DFT results

## VPd5Au2 in I4/mmm, tetragonal, neutral point defect Vac_V, 32-atom host supercell
r2SCAN+D3(BJ) results
remark: doubtful: a missing or small moment may come from starting with too little spin, or none
density of states N(E) averaged over approximately E_F ± 0.4 eV: 0.807 states/eV per atom

## Ta2Mo3S10 in Cm
r2SCAN+SOC results
density of states N(E) averaged over approximately E_F ± 0.4 eV: 0.320 states/eV per atom

## HfTaW2Si2 in Fmm2, Ti substituting for W, 25% Ti
rev-vdW-DF2 results
density of states N(E) averaged over approximately E_F ± 0.4 eV: 0.658 states/eV per atom

## Ta2WRu9 in P4/mmm, neutral Ru vacancy (site 3 of 4), 48-atom cell
r2SCAN+SOC results
density of states N(E) averaged over approximately E_F ± 0.4 eV: 1.008 states/eV per atom

## Zr8C4O3 in C2/m, monoclinic, point defect Ge_C (site 3 of 3), 1 out of 8
SG4 results
density of states N(E) averaged over approximately E_F ± 0.4 eV: 0.362 states/eV per atom

## Hf5FeSb2 in C2/c
N12 results
density of states N(E) averaged over approximately E_F ± 0.4 eV: 0.992 states/eV per atom

## ordered Ga1.5Al0.5NAs in Pm, monoclinic, neutral point defect Al_As (next to 4 Ga), 32-atom host supercell
r²SCAN results
density of states N(E) averaged over approximately E_F ± 0.4 eV: 0.086 states/eV per atom

## InGa3As3Sb in R3m
BEEF-vdW results
density of states N(E) averaged over approximately E_F ± 0.4 eV: 0.090 states/eV per atom

## Ti3Cu in P4/mmm, tetragonal, neutral point defect Cu_Ti (next to 4 Cu and 8 Ti), 32-atom host supercell
HSE06 results
remark: doubtful: the average over energy may be far from the value at the Fermi level itself, and can even change the other way
density of states N(E) averaged over approximately E_F ± 0.4 eV: 0.683 states/eV per atom

## ordered Hf0.5Zr0.5Ir2Zn in P4/mmm, tetragonal, point defect Ta_Zr, 1 out of 4
SOGGA results
remark: doubtful
density of states N(E) averaged over approximately E_F ± 0.4 eV: 0.406 states/eV per atom

## WPd7 in I4/mmm, tetragonal, point defect Cu_Pd (next to 8 Pd and 4 W), doped with 7.14% copper
AM05 results
density of states N(E) averaged over approximately E_F ± 0.4 eV: 0.883 states/eV per atom

## La2CoPt3Ge4 in C222, orthorhombic, point defect Au_Pt (4-fold site), 1 out of 9
HSE06 results
density of states N(E) averaged over approximately E_F ± 0.4 eV: 0.371 states/eV per atom
electron spin polarization in an energy window around E_F: -7.69 %
net spin magnetic moment per cell: 5.649 μ_B
largest atomic spin magnetic moment: 1.941 μ_B

## Y4AsSe3 in Pm-3m, cubic
AM05 results
density of states N(E) averaged over approximately E_F ± 0.4 eV: 0.453 states/eV per atom

## Ti5C3P2 in R-3m, rhombohedral, neutral point defect P_C (site 2 of 2), 40-atom host supercell
HSE12 results
density of states N(E) averaged over approximately E_F ± 0.4 eV: 0.281 states/eV per atom

## YPtPdIn in P63mc, hexagonal, neutral point defect Pd_i, 32-atom host supercell
r²SCAN results
density of states N(E) averaged over approximately E_F ± 0.4 eV: 0.478 states/eV per atom

## Sc4IrNiCu2 in R-3m, rhombohedral, neutral point defect Sc_Cu, 32-atom host supercell
HSEsol results
density of states N(E) averaged over approximately E_F ± 0.4 eV: 0.533 states/eV per atom

## Ir4ZnSn7 in Amm2, middle pair
PBEsol results
density of states N(E) averaged over approximately E_F ± 0.4 eV: 0.521 states/eV per atom

## SrPdSi3 in I4mm, tetragonal, point defect Sn_Si (5-fold site), 1 out of 27
PBEsol results
density of states N(E) averaged over approximately E_F ± 0.4 eV: 0.329 states/eV per atom

## Ag3BiTe4 in C2/m, monoclinic, neutral point defect Bi_Ag (site 2 of 2), 24-atom host supercell
HSE06 results
density of states N(E) averaged over approximately E_F ± 0.4 eV: 0.328 states/eV per atom

## La8Bi3Te4Se in R-3m, rhombohedral, neutral point defect V_La (next to 3 Bi and 3 Te), 32-atom host supercell
r²SCAN results
density of states N(E) averaged over approximately E_F ± 0.4 eV: 0.480 states/eV per atom

## Ag2GeSbS4 in Pmn21, orthorhombic, point defect N_S (site 2 of 3), 1 out of 16
r²SCAN results
remark: doubtful: the cells may differ in a second way, such as a distortion that only some of them made, so their differences needn't come from the stated change
density of states N(E) averaged over approximately E_F ± 0.4 eV: 0.126 states/eV per atom

## HfTi6Sn4 in R-3m, rhombohedral, neutral point defect V_Hf, 44-atom host supercell
r2SCAN+SOC results
density of states N(E) averaged over approximately E_F ± 0.4 eV: 1.020 states/eV per atom

## NbMo3Se6Te2 in P1, triclinic, point defect P_Se (site 1 of 6), 1 out of 12
LDA results
remark: doubtful: the average over energy may be far from the value at the Fermi level itself, and can even change the other way
density of states N(E) averaged over approximately E_F ± 0.4 eV: 0.401 states/eV per atom

## NbW3S6Se2 in Imm2, Bi substituting for Se, 1 in 4
r2SCAN+D3(BJ) results
density of states N(E) averaged over approximately E_F ± 0.4 eV: 0.351 states/eV per atom